Calculations on V_Ti[0] (next to 3 C, 1 N and 2 O) in rhombohedral C4NO3Ti8 (space group No. 166) (32 atoms per supercell, pure elements as reference) with SevenNet-0 (machine-learned potential) yield an energy of formation of 3.5 eV.
Calculations on Ni_Sn[0] (6-fold site) in monoclinic CuNi3Sn2Sb (copper nickel tin antimonide) (space group No. 8) (35 atoms per supercell, pure elements as reference) with LDA (remark: doubtful: it includes the strain energy of another functional's geometry) yield an energy of formation of 2.2 eV.
With rev-vdW-DF2, we obtain for Ti_Nb[0] in orthorhombic Ti-Nb-Al compound Ti2NbAl3 (space group No. 65) (36 atoms per supercell, pure elements as reference) (remark: doubtful: it includes the strain energy of another functional's geometry) an energy of formation of -0.1 eV.
With LDA, we obtain for V_Cr[0] (site 2 of 2) in rhombohedral Cr2GeMnSe6 (space group No. 146) (30 atoms per supercell, pure elements as reference) (remark: doubtful: it includes the strain energy of another functional's geometry) an energy of formation of 1.7 eV.
Calculations on Sb_As[0] (site 1 of 2) in monoclinic Al4As3In4Sb5 (space group No. 8) (32 atoms per supercell, pure elements as reference) with r²SCAN+SOC (remark: doubtful: it includes the strain energy of another functional's geometry) yield an energy of formation of 0.5 eV.
Calculations on a neutral Ca interstitial in CaPdRhGe2 (space group I-4m2) (25-atom cell, from the pure elements) with PET-OMat-S (machine-learned potential) yield an energy of formation of 3.6 eV.
With SCAN+rVV10, we obtain for a neutral Cu vacancy in Pt4PdCu4 (space group I4/mmm) (27-atom cell, from the pure elements) (remark: doubtful: it includes the strain energy of another functional's geometry) an energy of formation of 1.6 eV.
Calculations on V_As[0] (site 1 of 5) in orthorhombic As5Ga6InP2 (space group No. 44) (28 atoms per supercell, pure elements as reference) with vdW-DF2 (remark: doubtful: it includes the strain energy of another functional's geometry) yield an energy of formation of 1.1 eV.